Simulation summary

Cu(111) (clean surface), surface Cu atom (bonded to 9 Cu, and to Cl and P of the adsorbate; 0.2 Å above the adsorbate-free surface's top heavy atom) beside reacted PCl3 (split into P (on Cu) and 3 × Cl (on Cu)), adsorbate coverage of 1.14 per nm²
functional: r²SCAN ΔSCF on r²SCAN+rVV10 geometries
remark: its lab check passed, but had no case like this; other products may be lower
Cu 2p3/2 core-level binding energy (CLBE, Fermi-level reference, aligned to one measured peak): 932.49 eV
XPS chemical shift of Cu 2p3/2 from the substrate component: -0.31 eV
ΔBE_initial(Cu 2p3/2) vs. substrate peak: -0.43 eV
Cu 2p3/2 XPS shift due to final-state effects, measured from the substrate's own peak: 0.12 eV